Computed values

amorphous InGaZnO₄ with 6.9 OH groups/nm², N atom (bonded to 2 C and Zr, and to Ga of the surface; N-C 1.47 to 1.48 Å, N-Zr 2.26 Å, N-surface Ga 2.07 Å) of intact adsorbed ZrCp(NMe2)3, adsorbed at a surface density of 0.86 × 10¹⁴ per cm²; r2SCAN+rVV10 (remark: one small patch, and a learned potential made the glass; the surface is metastable, as it has a lower form; at best metastable, as a reacted form is lower); z coordinate relative to the highest non-hydrogen atom of the slab without adsorbate 1.1 angstrom
SiO2 (space group P3121), α-quartz structure, in tension along [10-1-1], other stresses relaxed; r2SCAN meta-GGA (remark: the indices depend on the axes' setting, which may be turned 180° about c from the usual one; on a k-mesh that may miss the band edges); calculated energy gap Eg at tensile strain ε = 0% 6.62 eV; calculated energy gap Eg at tensile strain ε = 1% 6.57 eV; calculated energy gap Eg at tensile strain ε = 2.5% 6.49 eV; calculated energy gap Eg at tensile strain ε = 3.8% 6.37 eV; calculated energy gap Eg at tensile strain ε = 4.4% 6.30 eV; calculated energy gap Eg at tensile strain ε = 4.7% 6.27 eV
amorphous Si3N4 with 4.3 NH2 and 4.3 NH per nm², Si3H8 adsorbed, 1.16 nm² cell; transition-state theory on rev-vdW-DF2//r2SCAN+rVV10 (remark: not checked against measurements; one patch of a glass that a learned potential made; the slab has a lower form); lg(k_des/s⁻¹), molecular desorption, T = 150 °C 12.1
molybdenum (Mo) (space group Im-3m), Ti on Mo's site at the coherent twin boundary on (112); RPBE on r2SCAN geometries (remark: not checked against measurements); segregation energy at the site closest to the fault plane (negative = bound) 0.105 eV